Calculated properties

Formula; Symmetry; Theory; Bulk modulus B_0 [GPa]
VWMoCr; F-43m; r²SCAN; 186
SnAsSe3; P63mc, #186; r2SCAN+rVV10; 41